Calculated properties

Ni$_{12}$PdFe$_{3}$ [P4/mmm]
functional: DFT-r2SCAN
magnetic moment: 1.10 μB/atom